Computed values

We ran HSE06+BSE on TiSnO<sub>4</sub> (#119) and found that its binding energy of the lowest direct exciton is 0.772 eV, its energy of the lowest bright exciton is 3.522 eV and its refractive index at 589 nm with excitons is 2.287.
When Na<sub>2</sub>HgSiS<sub>4</sub> (#121) is calculated with HISS, the elastic constant C13 is 30.27 GPa, the elastic constant C33 is 69.04 GPa, the elastic constant C44 is 4.47 GPa and the Poisson's ratio (Hill average) is 0.388.
We ran rVV10 on SrPb<sub>2</sub>O<sub>2</sub>Cl<sub>2</sub> (#12) (remark: without LO-TO splitting) and found that its highest zone-center phonon is 404 cm-1.
We ran PBEsol on CsSbCl<sub>6</sub> (#148) (under biaxial strain of -2.4% in the (0001) plane) and found that its volume is 29 Å³/atom.